Calculations on Ga4P3Bi (P-4m2) with GGA-PBE yield a density of 5.122 g/cm³, a mean distance to the nearest neighbour of 2.453 Å, a lattice constant a of 4.039 Å, a lattice constant c of 11.54 Å and a mean distance from the P site to its 4 nearest neighbours of 2.421 Å.
With GGA-PBEsol, we obtain for AlGa₂In₃Sb₆ (C2) a density of 5.435 g/cm³, a mean distance to the nearest neighbour of 2.706 Å, a lattice constant a of 14.18 Å, a lattice constant b of 6.310 Å, a lattice constant c of 8.953 Å and a β of the conventional cell of 108.7 °.